- 3-layer WSe2 with AbA BcB AbA stacking, stacking listed bottom to top, anions in uppercase, symmetric dual-gate doping, electronic temperature 300 K, fixed atomic positions: rev-vdW-DF2 with spin-orbit coupling (remark: not checked against measurements) share of the carriers on layer 1 from the bottom with 3×10¹³ holes per cm² 0.31, share of the carriers on layer 2 from the bottom with 3×10¹³ holes per cm² 0.37, share of the carriers on layer 3 from the bottom with 3×10¹³ holes per cm² 0.31, share of the carriers on layer 1 from the bottom with 1×10¹³ holes per cm² 0.23, share of the carriers on layer 2 from the bottom with 1×10¹³ holes per cm² 0.53, share of the carriers on layer 3 from the bottom with 1×10¹³ holes per cm² 0.23